First-principles data

At the HSE06+D3 level, C6H5FN2 (P-1) (at 4 GPa) shows a calculated band gap of 4.39 eV. At the PBEsol level, CsTl₂NbSe₄ (I4̄2m) shows a cell volume per atom of 32.5 Å³ per atom. According to HSE06, AuPd₂InSn₄ (P3̄m1) (lattice parameters set to AuCu₂InSn₄ values) has a D(E) averaged from about 0.2 eV below to about 0.2 eV above EF of 0.352 states/eV per atom. At the HSE06 level, BaMg2P2O8 (P-3) (-2% biaxial strain in the (0001) plane) shows a lattice constant a of 5.226 Å, a c of 8.248 Å, a density ρ of 3.199 g cm⁻³, a mean nearest-neighbour distance of 1.674 Å, a minimum first-shell distance around O of 1.506 Å and a distance from O to its farthest first-shell neighbor of 1.537 Å. According to HSE06, TiW2TaSi4 (Pmm2) has a calculated band gap of 0.00 eV. According to LDA, SrAs₂O₆ (P3̄1m) (at p = 7.5 GPa) has a calculated direct band gap of 4.291 eV. According to SevenNet-0 (machine-learned potential), MoIr₈ (I4/mmm) has a ΔEf of -0.14 eV/atom. At the LDA+U level, Ba₃MnSb₂O₆ (P3̄m1) (at p = 9 GPa) shows a D(E) averaged from about 0.4 eV below to about 0.4 eV above EF of 0.188 states/eV per atom, a DOS spin polarization near EF of 12.74 % and a maximum spin magnetic moment on a single atom of 4.315 μB.